Calculated properties

At the DFT (r2SCAN) level, N on O's site near the interface of amorphous SiO2 on β-Ga2O3(-201) (3.1 Å inside β-phase Ga2O3 from interface #1) (remark: one site in one model; the same calculation in HSE06 missed its lab check) shows a transition level above valence band of β-Ga2O3 (+1/0) of 0.35 eV and a transition level above valence band of β-Ga2O3 (0/-1) of 0.94 eV.